First-principles data

## HfZrO4 (No. 4)
PBEsol results
average distance between Zr and its 7 nearest neighbours: 2.151 angstrom

## monoclinic ZrO2 (No. 14)
PBEsol results
average distance between Zr and its 7 nearest neighbours: 2.153 angstrom

## ZrVS4 (No. 7)
PBEsol results
average distance between Zr and its 7 nearest neighbours: 2.592 angstrom

## Hf5Zr3Si8 (No. 5)
PBE results
average distance between Zr and its 7 nearest neighbours: 2.779 angstrom
average distance between Hf and its 7 nearest neighbours: 2.776 angstrom